{"formula": "triclinic RbNbO3(010)", "xc": "r2SCAN", "surface energy [J/m²]": 0.30}
{"formula": "SbB15Se16", "sg": "Cm", "xc": "r²SCAN+D4", "shear modulus [GPa]": 28, "Young's modulus [GPa]": 67}
{"formula": "Sr7MgMn4Sb4O24", "sg": "P1", "xc": "r2SCAN", "bulk modulus [GPa]": 137}
{"formula": "Sr3PrMg8(PO4)8", "sg": "P3", "xc": "PBE0", "remark": "4f levels left out", "calculated band gap [eV]": 1.65}